First-principles data

According to PBE+D3(BJ), an isolated sheet of tetragonal iron monosulfide (FeS) in P4/nmm (3 layers) (remark: doubtful) has a cleaving energy of 0.54 J m-2.

According to rev-vdW-DF2, an isolated sheet of orthorhombic PbSnNF in Pmm2 (3 layers) has a cleaving energy of 0.72 J m-2.

At the rev-vdW-DF2 level, an isolated sheet of hexagonal boron nitride (BN) in P-6m2 (3 layers) shows a cleaving energy of 0.40 J m-2.

According to rev-vdW-DF2, an isolated sheet of trigonal Pb3SiC2 in P3m1 (1 layer) (remark: doubtful) has a cleaving energy of 0.47 J m-2.

According to vdW-DF-C09, an isolated sheet of romarchite (tin(II) oxide) (4 layers) has a cleaving energy of 0.62 J m-2.

At the PBE+D3(BJ) level, a sheet of 1T-TiSe2 in P-3m1 (1 layer) shows a cleaving energy of 0.56 J m-2.

According to PBE+D3(BJ), an isolated sheet of monoclinic TaMoS2Te2 in Cm (2 layers) has a cleaving energy of 0.62 J m-2.

At the PET-MAD-S 1.6+D3(BJ) (machine-learned potential) level, an isolated sheet of rhombohedral InGaSeTe in R3m (3 layers) shows a cleaving energy of 0.30 J m-2.

At the DFT (LDA) level, an isolated sheet of rhombohedral GST-124 (GeSb2Te4) in R3m (1 layer) shows a cleaving energy of 0.42 J m-2.

At the PET-MAD-S 1.6+D3(BJ) (machine-learned potential) level, an isolated sheet of tetradymite-type Sb2SeTe2 (3 layers) shows a cleaving energy of 0.35 J m-2.

At the PBE+D3(BJ) level, an isolated sheet of rhombohedral diantimony tritelluride (Sb2Te3) in R-3m (1 layer) shows a cleaving energy of 0.48 J m-2.

At the rev-vdW-DF2 level, a sheet of SnHfO3 in R-3 (1 layer) shows a cleaving energy of 0.19 J m-2.

According to MACE-MPA-0+D3(BJ) (machine-learned potential), an isolated sheet of monoclinic ordered HfS1.25Se0.75 in Cm (2 layers) has a cleaving energy of 0.43 J m-2.

According to MACE-MPA-0+D3(BJ) (machine-learned potential), an isolated sheet of orthorhombic ordered Sb2Se2.5S0.5 in Pmn21 (1 layer) has a cleaving energy of 0.50 J m-2.

According to DFT (LDA), an isolated sheet of 2H-WSSe in P63mc (1 layer) has a cleaving energy of 0.23 J m-2.

At the SevenNet-0+D3(BJ) (machine-learned potential) level, a sheet of HfSnS2Se2 in P2/m (2 layers) shows a cleaving energy of 0.35 J m-2.